{"compound": "NbYBa2O6", "space_group": "#225", "system": "uniaxial [111] strain of +0.5%", "method": "PBEsol", "static dielectric constant": 83.0, "measured": "unstrained NbYBa2O6 (Fm-3m): static permittivity = 29 (ceramic, 300 K, at 4.9 GHz)"}
{"compound": "ordered Sc0.5Ga0.25Al0.25N", "space_group": "#82", "system": "uniaxial [110] strain of -1.5%", "method": "PBEsol", "static dielectric constant": 11.6}
{"compound": "AuBiO2", "space_group": "P63/mmc", "method": "PBEsol", "static dielectric constant": 43.8}
{"compound": "K3AlF6", "space_group": "R-3", "method": "SOGGA", "static dielectric constant": 6.8}
{"compound": "LiBGeS4", "space_group": "#82", "method": "PBEsol", "static dielectric constant": 8.3}
{"compound": "weberite-type NbLa3O7", "space_group": "#62", "system": "ε_biax = +2.4% in the (100) plane", "method": "r²SCAN", "static dielectric constant": 34.1}
{"compound": "Zn3STe2", "space_group": "#44", "method": "PBEsol", "remark": "doubtful", "static dielectric constant": 11.2}
{"compound": "MgNa2SnS4", "space_group": "I-4", "method": "r²SCAN", "static dielectric constant": 6.9}
{"compound": "ordered Sc0.6In0.4N", "space_group": "#71", "method": "PBEsol", "remark": "doubtful", "static dielectric constant": 46.6}
{"compound": "Na2YBiO4", "space_group": "P2/m", "method": "PBEsol", "static dielectric constant": 34.7}
{"compound": "AlGa2In3P6", "space_group": "#6", "method": "PBEsol", "remark": "doubtful", "static dielectric constant": 13.2}
{"compound": "ordered Zr0.5Ti0.5NiSi", "space_group": "#160", "method": "PBEsol", "remark": "doubtful", "static dielectric constant": 26.9}
{"compound": "SrLiSeF", "space_group": "P4/nmm", "method": "PBEsol", "static dielectric constant": 10.5}
{"compound": "SnIn2PbO6", "space_group": "#148", "method": "PBEsol", "static dielectric constant": 19.2}
{"compound": "KO3Br", "space_group": "#11", "method": "PBEsol", "static dielectric constant": 5.8, "measured": "KO3Br (R3m): static permittivity = 7.3 (298 K, at 2 MHz)"}
{"compound": "KYbSe2", "space_group": "P63/mmc", "method": "PBEsol", "static dielectric constant": 12.4}
{"compound": "URbO3Cl", "space_group": "#11", "system": "+3% axial strain along [100] at fixed cross-section", "method": "PBEsol", "static dielectric constant": 11.4}
{"compound": "AlInO3", "space_group": "#161", "system": "-3% biaxial strain parallel to (10-10), zero out-of-plane strain", "method": "r²SCAN", "static dielectric constant": 12.5}
{"compound": "Al3Ga3P4As2", "space_group": "#156", "method": "PBEsol", "static dielectric constant": 12.2}
{"compound": "ordered KTa0.5Nb0.5O3", "space_group": "#8", "method": "r²SCAN", "static dielectric constant": 74.2, "measured": "KTa0.5Nb0.5O3 (alloy): static permittivity = 290 (at 12.5 GHz, 350 nm film on R-plane sapphire, resonant cavity)"}
{"compound": "SrCsH3", "space_group": "#221", "system": "uniaxial [001] strain of +2%", "method": "PBEsol", "static dielectric constant": 19.2}